Simulation summary

Compound & Symmetry & System & Functional & Result \\
\hline
PtPdAuCd & P2/m & (001)-plane biaxial strain: -1.5% & DFT (PBEsol) & D(E) averaged from about 0.2 eV below to about 0.2 eV above E$_{F}$ 0.476 states/eV per atom; Fermi-surface average of v$_{F}$ 6.040 10⁵ m/s; strain energy per atom 7.367 meV per atom; average in-plane stress (tensile positive) -4.878 GPa \\
B1 LaS & - & - & WC & D(E) averaged from about 0.2 eV below to about 0.2 eV above E$_{F}$ 0.577 states/eV per atom; Fermi-surface average of v$_{F}$ 6.907 10⁵ m/s \\
ZrZn$_{2}$Al & P4/mmm & in the unit cell of ZrZn$_{2}$Ga & DFT (PBE) & D(E) averaged from about 0.2 eV below to about 0.2 eV above E$_{F}$ 0.318 states/eV per atom; Fermi-surface average of v$_{F}$ 6.142 10⁵ m/s; Voigt–Reuss–Hill shear modulus 67.41 GPa; Young's modulus (Voigt–Reuss–Hill average) 165.0 GPa; elastic constant C$_{11}$ 175.9 GPa; elastic constant C$_{12}$ 75.21 GPa \\
PtPdSi$_{2}$ & Pmc2$_{1}$ & uniaxial strain ε = -2% along [001] & DFT (PBEsol) & D(E) averaged from about 0.2 eV below to about 0.2 eV above E$_{F}$ 0.242 states/eV per atom; strain energy per atom 3.932 meV per atom; uniaxial stress σ (positive in tension) -4.162 GPa \\
TiRu$_{2}$Ag & Fm$\bar{3}$m & - & rSCAN & D(E) averaged from about 0.2 eV below to about 0.2 eV above E$_{F}$ 1.030 states/eV per atom; Fermi-surface average of v$_{F}$ 3.073 10⁵ m/s \\
Hf$_{4}$CrCN$_{4}$ & R3m & in the unit cell of Hf$_{4}$TiCN$_{4}$ & DFT (r2SCAN) & D(E) averaged from about 0.2 eV below to about 0.2 eV above E$_{F}$ 0.238 states/eV per atom; near-E$_{F}$ spin polarization -6.57 %; max. atomic spin moment m$_{s}$ 2.538 μ_B \\
Mn$_{5}$NiSnGe & Amm2 & - & DFT (LDA) & D(E) averaged from about 0.2 eV below to about 0.2 eV above E$_{F}$ 0.960 states/eV per atom; near-E$_{F}$ spin polarization 20.45 %; max. atomic spin moment m$_{s}$ 1.834 μ_B \\
ReMoSe$_{4}$ & - & 2D form & LDA (VWN) & D(E) averaged from about 0.2 eV below to about 0.2 eV above E$_{F}$ 0.475 states/eV per atom \\